formula & space group & case & theory & remark & result \\
\hline
α-cristobalite SiO2(101) with 4.9 single silanols per nm² & - & band of the symmetric C-H stretch of CH3 bonded to C (2 modes per cell) at the reacting site after the step O-SiMe3* + AlMe2(OiPr) → O-AlMe(OiPr)* + SiMe4 (earlier: SiMe3(NMe2) binds at O-H and loses NMe2 as HNMe2), 1.6 nm² cell & r²SCAN+rVV10 & not checked against measurements; the product may have lower forms & out-of-plane IR intensity per cell 8.5 km/mol \\
threefold-coordinated C atom with one dangling bond and three Si neighbours, near the interface between SiO$_2$ and the polar (0001) and (000-1) faces of 4H-SiC (model no. 3) & - & 0.8 Å into the 4H-SiC from interface 2, the C face, (000-1), of 4H-SiC against SiO2, total charge 0, reaction: C-H → bare C + H on a nearby anion & HISS & one path at one site in one model; the end is hardly a minimum; the same calculation in HSE06 missed its lab check & reverse barrier 0.01 eV; ΔE = E$_{final}$ − E$_{initial}$ 3.11 eV \\
Al$_4$Sb$_3$As & P-43m & lithium at an interstitial site ($\mathrm{Li_{i}}$), atomically ordered alloy & HSE06 + a hydrogenic model with r²SCAN's band mass & a lower state may be missing; spin-orbit coupling matters here, and is left out; this method missed its lab check & (+/0) thermodynamic transition level above the valence band edge 1.40 eV; (+/0) thermodynamic transition level below the conduction band edge 0.02 eV \\
HZO & Pc & tantalum-for-hafnium substitution (TaHf), total spin moment of 1 μB in the 0 charge state and 2 μB in the -1 charge state & HSE06 hybrid DFT & - & (0/-) thermodynamic transition level above the valence band edge 5.09 eV; (0/-) thermodynamic transition level below the conduction band edge 0.53 eV \\
interstitial H near the interface of HfO2/SiO2 on Si(001) & - & 1.3 Å into the amorphous SiO2 from interface 1, the upper (001) face of Si against SiO2, bonded to 1 Si at charge +1, bonded to 1 Si at charge -1 & HISS & one site in one model; a metastable level in HSE06; its rebonding leaves an atom further out short of a bond; not converged with the cell's size; the same calculation in HSE06 missed its lab check & Fermi energy relative to the Si VBM at which charge states +1 and 0 are equally stable 0.41 eV \\
protolytic elimination of HCl from Ti(CH$_3$O)Cl$_3$ + CH$_3$OH to form Ti(CH$_3$O)$_2$Cl$_2$ in the gas phase & - & - & transition-state theory with Eckart tunneling on CCSD(T)//ωB97X-D3(BJ) & the same calculation in ωB97M-V missed its lab check on rates; its basis overbinds saddles with such heavy atoms, so the barrier is probably too low & log10 k$_{HPL}$ at 100 °C (k in cm³/molecule/s) -17.0; log10 k$_{HPL}$ at 200 °C (k in cm³/molecule/s) -16.4; log10 k$_{HPL}$ at 300 °C (k in cm³/molecule/s) -16.0; log10 k$_{HPL}$ at 400 °C (k in cm³/molecule/s) -15.7 \\
reaction iPr-amd* → CH3CH(CH3)NC(CH2)NCH(CH3)CH3* + H* on Co/Si-terminated CoSi2(110) & - & iPr-amd: N,N'-diisopropylacetamidinate & harmonic transition-state theory on rev-vdW-DF2 & this method missed its lab check on barriers & log10 k$_f$(200 °C) in s⁻¹ 3.8; log10 k$_f$(300 °C) in s⁻¹ 5.3; log10 k$_f$(400 °C) in s⁻¹ 6.4; common logarithm of the rate constant of the back reaction in s⁻¹ per site, at 300 °C and unit coverages 7.9 \\
gaseous Co(MeCp) & - & name: (methylcyclopentadienyl)cobalt & binary-encounter-Bethe (BEB) theory on G0W0 levels//ωB97X-D3(BJ) & not checked against measurements & total electron-impact ionization cross section at 8 eV 0.289 Å²; total electron-impact ionization cross section at 10 eV 1.21 Å²; total electron-impact ionization cross section at 12 eV 2.21 Å²; total electron-impact ionization cross section at 15 eV 4.40 Å²; total electron-impact ionization cross section at 20 eV 8.44 Å²; total electron-impact ionization cross section at 30 eV 14.3 Å² \\
selenium-doped germanium (Fd-3m) with a substitutional dopant concentration of 3.4×10²⁰ cm⁻³ (0.781 at.%) & - & regularly spaced neutral dopants, constrained to the pristine r2SCAN cell, no SO coupling, CBM assigned to the L point & TASK on r²SCAN geometries & not checked against measurements; its carriers are neither clearly free nor bound & conduction valley offset ΔE$_Γ$ from the band edge (undoped host) -0.077 eV; change with doping in the energy of the zone-centre valley relative to the conduction band edge -0.006 eV; energy separation of the Δ valley at 0.81 ΓX from the conduction band edge in the undoped material 0.439 eV; doping-induced change in the Δ-valley energy (k = 0.81 ΓX) relative to the conduction band edge 0.099 eV \\
Ga-Zn-O in the amorphous phase (Ga:Zn at. ratio 1:5) & - & O atom (bonded to 1 Ga and 3 Zn; 2.86 Å from the defect) at interstitial H (charge +1; as a hydroxyl; nearest metals Ga at 2.5 Å, Zn at 2.6 Å, Zn at 2.9 Å, Zn at 2.9 Å and Zn at 3.0 Å) & LAK on r²SCAN geometries & such values missed their lab check; a learned potential made the glass & C_Q(¹⁷O) 1.69 MHz \\
diamond cubic Si & Fd-3m & N on Si's site next to S on Si's site, in its lowest form at each charge & DD-r²SCAN & - & lowest principal value of the elastic dipole tensor for q = +1, E$_F$ = E$_{VBM}$ (positive = expansive) -21.5 eV; second-largest principal value of the elastic dipole tensor P$_{ij}$ at q = +1 with the Fermi level at the valence band edge (positive sign for expansion) -21.5 eV; largest principal value of the elastic dipole tensor in charge state +1 with the Fermi level at the VBM (positive for lattice expansion) 4.3 eV \\
amorphous In-Zn oxide (In:Zn = 1:3) & - & H atom (of a hydroxyl; nearest O at 1.005 and 1.64 Å; its O has Zn at 2.04 Å (which has 4 O), Zn at 2.07 Å (4 O), In at 2.31 Å (6 O)) at interstitial H (charge +1; as a hydroxyl; nearest metals Zn at 2.2 Å, Zn at 2.5 Å, In at 2.7 Å, In at 2.8 Å and Zn at 2.8 Å) & r2SCAN meta-GGA & such values missed their lab check, which had only other elements; a learned potential made the glass & ²H QCC (C_Q) 0.184 MHz; asymmetry parameter of the nuclear quadrupole interaction 0.04 \\
the reaction Al(N(CH3)2)3Cl* → Al(N(CH3)2)2Cl* + N(CH3)2* on Al/Cu-terminated η2-CuAl(001) (axes b < c < a) & - & - & harmonic transition-state theory on optB88-vdW//rev-vdW-DF2 & the same calculation in rev-vdW-DF2 missed its lab check on barriers; DFT didn't follow the whole path & log10 k$_f$(200 °C) in s⁻¹ 5.0; log10 k$_f$(300 °C) in s⁻¹ 6.5; log10 k$_f$(400 °C) in s⁻¹ 7.5; common logarithm of the rate constant of the back reaction in s⁻¹ per site, at 300 °C and unit coverages 2.7 \\
interstitially incorporated H close to where an amorphous Al$_2$O$_3$ film meets a single layer of MoS$_2$ & - & site 0.3 Å deep in the MoS$_2$ monolayer from interface 2, bound to 1 O (charge +1) or to 1 S (charge -1) & TASK & one site in one model; includes a wider rearrangement of the stack; its depth differs with its charge; the same calculation in HSE06 missed its lab check & defect effective U parameter centered on charge state 0 -3.00 eV \\
gas-phase oxidative addition Rh(MeCp) + GeH4 → RhH(GeH3)(MeCp) & - & - & PBE0-D3(BJ)//ωB97X-D3(BJ) & the same calculation in ωB97M-V missed its lab check on transition metals' reaction enthalpies; a species has a lower, rearranged form; a species has a lower isomer & reaction enthalpy ΔH$_r$ (298 K) -175.6 kJ/mol \\
an extra He atom in amorphous Ta4N5 & - & in one cell, at the highest saddle of the easiest endless path, with nearby atoms N 1.95, N 1.96, Ta 2.15, N 2.19, N 2.23, Ta 2.28, Ta 2.63, Ta 2.71 Å away, without zero-point energy & r2SCAN meta-GGA & not checked against measurements; a cell of the glass isn't fully settled; the settled glass's own saddles weren't calculated, which makes the barrier unsure; for H in metallic glasses such barriers are mostly above the measured ones; a learned potential made the glass & activation energy for permeation per atom, referenced to gaseous He 3.23 eV; activation energy for diffusion 2.35 eV \\
sapphire (aluminum oxide) & - & pair made of a hafnium-for-aluminum substitution and a nitrogen-for-oxygen substitution (HfAl–NO), q = +1, S = 1/2, approximately C1 symmetry & r²SCAN on HSE06 geometries & - & total aluminum spin population 0.00 electrons; total hafnium spin population 0.01 electrons; total nitrogen spin population 0.79 electrons; total oxygen spin population 0.19 electrons \\
monoclinic hafnia & P2$_1$/c & pair made of a scandium-for-hafnium substitution and copper at an interstitial site ($\mathrm{Sc_{Hf}}$–$\mathrm{Cu_{i}}$), charge +2, atom: O with 1 Cu at 1.82 Å, 2 Hf at 2.16 to 2.22 Å and 1 Sc at 2.23 Å, 1.8 Å from the defect & r²SCAN ΔSCF & such values missed their lab check & initial-state contribution to the O 1s core-level shift relative to the same site in the perfect crystal 1.62 eV \\
gallium(III) nitride & - & pair made of a cadmium-for-gallium substitution and a magnesium-for-gallium substitution (CdGa–MgGa), charge -1, spin 1/2, about Cs symmetry, nucleus: Ga with 4 N at 1.91 to 1.95 Å, 1.91 Å from the atom with the most spin, mean of 2 alike & DD-PBE0 on HSE06 geometries & - & ⁶⁹Ga quadrupolar coupling constant C$_Q$ 8.34 MHz; site spin magnetisation (Voronoi-cell integration) -0.005 electrons \\
(La, H)-codoped HfO$_2$ in the antipolar Pbca structure (6.25% cation and 3.12% anion substitution, respectively) & - & cell and ions relaxed to zero stress, single Hf$_{30}$La$_2$O$_{62}$H$_2$ SQS cell & DFT-LDA & not checked against measurements & theoretical bandgap (counting any defect levels) 3.97 eV \\
SiH$_2$I$_2$* → SiH$_2$I* + I* on Ru/Si-terminated CsCl-type RuSi(110) with 14.4 Si/nm² preadsorbed & - & cell cross-section 0.97 nm^2 & harmonic transition-state theory on r²SCAN+rVV10//rev-vdW-DF2 & the same calculation in rev-vdW-DF2 missed its lab check on clean surfaces' barriers; the surface itself rearranges & common logarithm of the rate constant of the back reaction in s⁻¹ per site, at 300 °C and unit coverages 0.8 \\
zirconium diboride & P6/mmm & Mg impurity, element-rich limits at μ$_i$ = μ$_i$(pure element) or where a vacancy formation energy reaches zero, other compounds neglected & PBEsol on r²SCAN geometries & the same calculation in r2SCAN missed its lab check; may not be converged with the cell's size; this route is in doubt & equilibrium activation energy for diffusion by the Zr vacancy mechanism, relative to its most stable site (Zr-rich limit) 11.38 eV; activation energy for Zr-vacancy-mediated diffusion at equilibrium under B-rich conditions, referenced to the most stable site 8.14 eV \\
the reaction MoHCp(CO)3* → MoHCp(CO)2* + CO* on Mo(110) precovered with 9.1 CO per nm² & - & 1.75 nm² cell & r²SCAN+rVV10//rev-vdW-DF2 & the same calculation in rev-vdW-DF2 missed its lab check on clean surfaces' barriers; the saddle has no imaginary mode on a rigid slab & activation energy from the adsorbed reactant 0.06 eV; E$_{TS}$(covered) − E$_{TS}$(clean), both relative to the gas phase 1.44 eV \\
gaseous Zr(NCO)(NMe2)2 & - & name: bis(dimethylamido)(isocyanato)zirconium & ωB97M-V//ωB97X-D3(BJ) & not checked against measurements & ionization energy (adiabatic) 5.86 eV \\
4H-silicon carbide & - & pair made of an oxygen-for-carbon substitution and a silicon-on-carbon antisite (OC–SiC), 4H polytype, charge +1, spin 1/2, on the hexagonal site of C and the quasi-cubic site of C, about Cs symmetry, nucleus: Si with 4 C at 1.86 to 1.90 Å, 3.1 Å from the atom with the most spin, mean of 2 alike & r²SCAN on HSE06 geometries & this charge is never the stable one; the isotropic part lacks core polarization & ²⁹Si a$_{iso}$ -17.2 MHz; ²⁹Si dipolar hyperfine coupling T (A∥ = a$_{iso}$ + 2T) -1.00 MHz \\
niobium trialuminide & I4/mmm & vacancy-mediated ruthenium diffusion, Ru substituting for Al together with an Al vacancy as the initial state, whose lowest-energy solute-vacancy complex places Ru on an Nb site & PBEsol on r²SCAN geometries & the same calculation in r2SCAN missed its lab check & activation energy of diffusion at a fixed vacancy concentration 1.15 eV \\
CH$_3$O adlayer on the Rh(100) surface & - & cell cross-section 1.16 nm^2 & RPBE//rev-vdW-DF2 & a forced packing, past saturation & adlayer energy of formation normalized per adsorbate, 11.2 adsorbates per nm², reference gases CH$_4$, H$_2$O and H$_2$ 2.52 eV \\
wurtzite AlN & P63mc & O on N's site next to O on N's site, charge -1, spin 1/2, about C1 symmetry, nucleus: Al with 4 N at 1.85 to 1.90 Å, 5.32 Å from the atom with the most spin & DD-PBE0 on HSE06 geometries & this charge is never the stable one & ²⁷Al quadrupolar coupling constant -3.22 MHz; site spin magnetisation (Voronoi-cell integration) 0.009 electrons \\
Ga-Zn-O in the amorphous phase (Ga:Zn at. ratio 2:1) & - & O atom (bonded to 2 Ga and 1 Zn; 2.57 Å from the defect) at an O vacancy holding two H (charge 0; as two H on metals; the missing O was bonded to 2 Ga and 1 Zn; nearest metals Ga at 1.7 Å, Zn at 1.8 Å, Ga at 2.1 Å, Ga at 3.0 Å and Ga at 3.3 Å) & LAK on r²SCAN geometries & such values missed their lab check; a learned potential made the glass & C_Q(¹⁷O) 5.12 MHz \\
CH$_3$CCH* + O* → CH$_2$CCH* + OH* step on the (100) surface of Ir & - & - & optB88-vdW//rev-vdW-DF2 & not checked against measurements & surface reaction energy ΔE, each adsorbate in its own cell -0.13 eV \\
platinum & Fm-3m & one helium atom captured by a single vacancy, He coordination: 12 Pt, includes vacancy creation, reference state: gaseous He & r²SCAN+rVV10 on rescaled r²SCAN geometries & not checked against measurements; run without spin, though r2SCAN would give the crystal moments & dissolution energy neglecting zero-point vibrations 1.92 eV; heat of solution with the ZPE correction calculated in r2SCAN 2.00 eV \\
gaseous In(hfac) & - & name: (hexafluoroacetylacetonato)indium & binary-encounter-Bethe (BEB) theory on G0W0 levels//ωB97X-D3(BJ) & not checked against measurements & total electron-impact ionization cross section at 70 eV 21.3 Å²; total electron-impact ionization cross section at 100 eV 22.3 Å²; total electron-impact ionization cross section at 200 eV 19.9 Å²; total electron-impact ionization cross section at 500 eV 12.9 Å²; total electron-impact ionization cross section at 1000 eV 8.19 Å² \\